Computed values

monoclinic Ag3BiTe4 [C2/m] by DFT-LDA → density of states within about 0.4 eV of the Fermi energy 0.418 states/eV per atom
rhombohedral WCo4NiSi9 [R3m] by r2SCAN meta-GGA → density of states within about 0.4 eV of the Fermi energy 0.297 states/eV per atom
cubic MnFeSi2 [Fm-3m], substitutional Sb impurity at the Si site, 1 out of 16 by DFT (PBEsol) → density of states within about 0.4 eV of the Fermi energy 0.746 states/eV per atom
tetragonal Ta2Ru3 [I4/mmm] by DFT (PBEsol) → density of states within about 0.4 eV of the Fermi energy 0.703 states/eV per atom
tetragonal Ti2MoSi2 [P4/mbm], substitutional W impurity at the Mo site, 1 out of 6 by r2SCAN+rVV10 → density of states within about 0.4 eV of the Fermi energy 0.444 states/eV per atom
orthorhombic Hf3GaC [Cmcm], neutral C vacancy, 30 atoms per supercell by r2SCAN meta-GGA → density of states within about 0.4 eV of the Fermi energy 0.539 states/eV per atom
tetragonal Mg4RhCu3 [P4/mmm], substitutional Au impurity at the Rh site, 1 out of 4 by MS-PBEl → density of states within about 0.4 eV of the Fermi energy 0.354 states/eV per atom
MnCo7 [Fm-3m] by DFT (PBEsol) → density of states within about 0.4 eV of the Fermi energy 1.446 states/eV per atom, spin polarization near the Fermi level -13.91 %, largest on-site spin moment 1.918 μ_B
PdNi5PtGe4 [P3m1] by rev-vdW-DF2 → density of states within about 0.4 eV of the Fermi energy 0.546 states/eV per atom
tetragonal Ca2RhAgN [P4/mmm], substitutional Cd impurity at the Ca site, 1 out of 12 by DFT (PBEsol) → density of states within about 0.4 eV of the Fermi energy 0.381 states/eV per atom
tetragonal Fe5GaAl2 [I4/mmm], neutral Al vacancy, 32 atoms per supercell by BEEF-vdW → density of states within about 0.4 eV of the Fermi energy 0.998 states/eV per atom, spin polarization near the Fermi level -37.07 %, total spin magnetic moment of the cell 31.07 μ_B, largest on-site spin moment 2.392 μ_B
Bi6Sb3AsSe4 [P1] by DFT (PBEsol) → density of states within about 0.4 eV of the Fermi energy 0.328 states/eV per atom, ΔH_mix relative to Bi3Sb2Se2 (C2/m) and Bi3As2Se2 (C2/m) 3.362 meV/atom
monoclinic Na2MgIrO4 [P2/m], substitutional F impurity at the O site (6-fold site), 1 out of 16 by DFT-LDA → density of states within about 0.4 eV of the Fermi energy 0.443 states/eV per atom, total spin magnetic moment of the cell 0.002 μ_B, largest on-site spin moment 0.001 μ_B
tetragonal Sc3Pd2Ni [P4/mmm], neutral Ni vacancy, 24 atoms per supercell by DFT (PBEsol) → density of states within about 0.4 eV of the Fermi energy 0.743 states/eV per atom
hexagonal Au3Ag [P6_3/mmc], neutral Au vacancy, 24 atoms per supercell by r2SCAN meta-GGA → density of states within about 0.4 eV of the Fermi energy 0.257 states/eV per atom
monoclinic Ru3Pd3Al4Ga2 [C2/m] by DFT (PBEsol) → density of states within about 0.4 eV of the Fermi energy 0.248 states/eV per atom, ΔH_mix relative to RuPdGa2 (P4/mmm) and RuPdAl2 (P4/mmm) -0.046 meV/atom